Calculated properties

Calculations on the Ca-Ni compound CaNi3 (P6_3/mmc) with r2SCAN+rVV10 yield a formation energy of 0.0 eV per atom.
With DFT-r2SCAN, we obtain for the Ca-Cd-Sn compound CaCdSn (P-62m) a formation energy of -0.6 eV per atom.
With DFT-r2SCAN, we obtain for La2Rh4P3 (lanthanum rhodium phosphide) (I-4m2) a formation energy of -1.2 eV per atom.
With DFT-r2SCAN, we obtain for the Dy-Mo-Al compound DyMo2Al4 (I4/mmm) a formation energy of -0.4 eV per atom.